Computed values

* CoNiCuSi in F-43m, Au substituting for Co, 1 in 8: r2SCAN (remark: doubtful) net spin moment of the cell 9.422 μB
* Sr3AsClBr2 in P4/mmm, substitutional S impurity at the Br site (S_Br), substitution level 1/8: MS0 (remark: doubtful) net spin moment of the cell 0.487 μB, largest spin moment on one atom 0.045 μB
* MnGaGe in P4/nmm, Pb substituting for Ga, 1 in 8: r2SCAN (remark: doubtful) net spin moment of the cell 26.13 μB
* Sb4Te3 in R-3m, Nb substituting for Sb (6-fold site), 1 in 28: r2SCAN (remark: doubtful: the moment doesn't fit the electron count, so bands are partly filled on this k-mesh) net spin moment of the cell 2.5 μB, largest spin moment on one atom 1.723 μB
* In5As3S3 in Pm, neutral In vacancy (V_In) (next to 3 As and 1 S), calculated in a cell of 33 atoms: TASK (remark: doubtful: the moment doesn't fit the electron count, so bands are partly filled on this k-mesh) net spin moment of the cell 0.667 μB, largest spin moment on one atom 0.126 μB
* Sn2S3Se in Cm, substitutional As impurity at the S site (As_S) (site 3 of 3), x_As = 5.56%: LDA (remark: doubtful: the moment doesn't fit the electron count, so bands are partly filled on this k-mesh) net spin moment of the cell 0.555 μB, largest spin moment on one atom 0.217 μB
* CaSnO3 in R-3, substitutional Ga impurity at the Sn site (Ga_Sn), substitution level 1/8: LAK net spin moment of the cell 1 μB, largest spin moment on one atom 0.111 μB
* BaSrGeSe4 in P2_1/m, substitutional As impurity at the Se site (As_Se) (site 2 of 3), substitution level 1/16: PBEsol (remark: doubtful) net spin moment of the cell 0.492 μB, largest spin moment on one atom 0.152 μB
* FeNbF6 in Fm-3m, substitutional In impurity at the Nb site (In_Nb), substitution level 1/4: r2SCAN net spin moment of the cell 14 μB, largest spin moment on one atom 3.688 μB
* Sr3MgV2O9 in P-3m1, substitutional Si impurity at the vanadium site (Si_V), substitution level 1/6: MS0 net spin moment of the cell 1.001 μB, largest spin moment on one atom 0.140 μB
* Y2GeMoO8 in I-4, substitutional Ga impurity at the Ge site (Ga_Ge), substitution level 1/4: PBEsol net spin moment of the cell 1 μB, largest spin moment on one atom 0.061 μB
* Zn2SiO4-V, substitutional As impurity at the O site (As_O) (site 1 of 4), substitution level 1/16: r2SCAN net spin moment of the cell 1 μB, largest spin moment on one atom 0.379 μB
* Mg2AgF5 in Cmcm, O substituting for F (site 3 of 3), 1 in 30: r2SCAN net spin moment of the cell 1 μB, largest spin moment on one atom 0.356 μB
* HfGaF5 in C2/c, substitutional Ta impurity at the Hf site (Ta_Hf), substitution level 1/4: r2SCAN net spin moment of the cell 1 μB
* Sr2SbBr in R-3m, substitutional Sn impurity at the Sb site (Sn_Sb), substitution level 1/7: M05-2X net spin moment of the cell 1 μB, largest spin moment on one atom 0.334 μB
* MnNi14As in P4/mmm, neutral Ni vacancy (V_Ni) (site 1 of 5), calculated in a cell of 32 atoms: r2SCAN (remark: doubtful) net spin moment of the cell 24.25 μB